crystal & symmetry & system & functional & remark & result \\
\hline
HfNbCN & R3m & -0.5% uniaxial strain along [0001] & DFT-PBEsol & - & density of states N(E) averaged over approximately EF ± 0.2 eV 0.325 states/eV per atom; ⟨vF⟩ 6.831 10⁵ m/s; energy difference ΔE with respect to the unstrained lattice 0.339 meV per atom; σ_uniaxial (tensile > 0) -1.899 GPa \\
Ta2CSi & R-3m & - & DFT-r2SCAN & - & density of states N(E) averaged over approximately EF ± 0.2 eV 0.633 states/eV per atom; ⟨vF⟩ 5.320 10⁵ m/s \\
hcp ruthenium & P63/mmc & (10-10) plane strained biaxially by +2.25%, remaining dimensions unchanged & DFT (LDA) & - & density of states N(E) averaged over approximately EF ± 0.2 eV 0.876 states/eV per atom; ⟨vF⟩ 6.097 10⁵ m/s \\
CuBaH3 & Pm-3m & - & DFT-PBE & doubtful & density of states N(E) averaged over approximately EF ± 0.2 eV 0.068 states/eV per atom \\